formula; symmetry; case; method; electron affinity [eV]
BeHgZn2S4; R3m; (11-20) surface, 7.5 Å film; HSE06 hybrid DFT; 3.7